Computed values

PET-MAD-S 1.6 (machine-learned potential) predicts that hafnium replacing vanadium (13-fold site) in V2P (divanadium phosphide) [Pnma] (1 of 16 replaced) has a ΔE_sub of -0.66 eV. LDA predicts that Te substituting for Be in orthorhombic BeSiN2 [Pna21] (1 in 8) (remark: doubtful: it includes the strain energy of another functional's geometry) has a ΔE_sub of 10.25 eV. BEEF-vdW predicts that Ga substituting for Pt in A15 V3Pt [Pm-3n] (1 in 8) (remark: doubtful: it includes the strain energy of another functional's geometry) has a ΔE_sub of 0.46 eV. r2SCAN gives cadmium replacing zinc in TiZnIn2 [P4/mmm] (1 of 8 replaced) a ΔE_sub of 0.24 eV. r2SCAN+rVV10 gives ruthenium replacing iridium in D019 WIr3 (1 of 18 replaced) a ΔE_sub of -0.06 eV. HSE06 gives sulfur replacing boron in CrB-type niobium monoboride [Cmcm] (1 of 14 replaced) a ΔE_sub of 2.23 eV. SCAN gives antimony replacing selenium in ordered PbSe0.5S0.5 [P4/mmm] (+0.75% biaxial strain in the (001) plane, 1/8 doping) (remark: doubtful: it includes the strain energy of another functional's geometry) a ΔE_sub of 1.97 eV. SevenNet-0 (machine-learned potential) gives erbium replacing niobium in InNbO4 (indium niobate) [P2/c] (1 of 4 replaced) a ΔE_sub of 2.41 eV.